Simulation summary

Q: What does HSE06 give for FePtNi2 in I-4m2, #119 (remark: doubtful: it includes the strain energy of another functional's geometry)?
A: The ΔHf is -0.35 eV/atom.

Task: estimate the LAK result for KLaTa2O6 in Fm-3m.
Answer: electronic density of states near the Fermi level (within about 0.4 eV) 0.268 states/eV per atom

Task: estimate the TM result for Cr_Ag in Ag2O3 in Fdd2, #43 (on 1 of 12 sublattice sites) (remark: doubtful: it includes the strain energy of another functional's geometry).
Answer: substitution energy -4.50 eV

Q: What does r2SCAN give for LiFeO3 (100) in Pnna, #52 (4.8 Å thick) (remark: not the ground state)?
A: The calculated band gap is 0.67 eV.

Q: What does PBEsol give for a neutral Kr interstitial in IrAl5 in I4/mcm (24-atom cell)?
A: The electronic density of states near the Fermi level (within about 0.4 eV) is 0.245 states/eV per atom.

Q: What does LDA give for Ti3AgS6 (11-20) in R-3, #148 (8.8 Å thick)?
A: The calculated band gap is 0.00 eV.

Task: estimate the TM result for the (001) surface of RbSb in P212121 (12.7 Å film).
Answer: calculated lowest direct band-gap energy E_dir 0.928 eV
In the lab, bulk RbSb (P212121) shows a band gap of 0.88 eV.

Task: estimate the TM result for LaC8 in P6/mmm.
Answer: calculated band gap 0.00 eV